First-principles data

ordered Hf0.25Ti0.75Si2 (C222) was studied in GGA-PBE, where its mean Hf–neighbor distance (10 nearest neighbors) equals 2.757 Å.